When a freestanding sheet of GeP (parallel-stacked bilayer, P on top of Ge) is calculated with DFT-LDA, the VBM depth below vacuum is 5.23 eV. We ran HSE06 hybrid DFT on Sr4AgAuO4F2 (space group C2/m) and found that its density is 5.396 g/cc, its ⟨d$_{NN}$⟩ is 2.262 Å, its a-axis length is 17.61 Å, its b is 3.928 Å, its c is 6.793 Å and its angle between the a and c axes of the conventional cell is 97.31 °. When a freestanding sheet of PbAt$_{2}$ (parallel-stacked bilayer, At on top of Pb) is calculated with r2SCAN+rVV10, the adhesion energy between the two layers is 0.192 J/m^2. We ran MACE-MPA-0 (machine-learned potential) on Pd3CuIn (space group C2/c) and found that its V/N is 15.7 Å3/atom. We ran PET-OMat-S (machine-learned potential) on Pt$_{4}$Co$_{3}$Mo (space group I4/mmm, No. 139) and found that its modulus of rigidity (Hill average) is 102.7 GPa, its Young's modulus E in the Hill approximation is 260.5 GPa, its stiffness matrix element C11 is 286.8 GPa, its stiffness matrix element C12 is 159.3 GPa, its stiffness matrix element C13 is 133.1 GPa and its stiffness matrix element C33 is 267.4 GPa. When ordered KAl$_{0.5}$In$_{0.5}$Sb (space group Cm, No. 8) (1:1 superlattice) is calculated with DFT (PBEsol), the V/N is 33.7 Å3/atom. When NiPt$_{3}$Fe$_{2}$ (space group P4/mmm, No. 123) is calculated with PET-OMat-S (machine-learned potential), the stiffness matrix element C44 is 104.1 GPa, the Voigt-Reuss-Hill Poisson ratio ν$_{VRH}$ is 0.289, the polycrystalline longitudinal sound velocity is 4.324 km/s, the v$_{t}$ (polycrystal) is 2.356 km/s and the elastic-constant Debye temperature T$_{D}$ is 326.5 K. We ran r2SCAN meta-GGA on Al$_{2}$Ni$_{4}$Ir$_{2}$C (space group P4/mmm, No. 123) and found that its mean density of states in a window of roughly ±0.4 eV centred on E$_{F}$ is 0.360 states/eV per atom.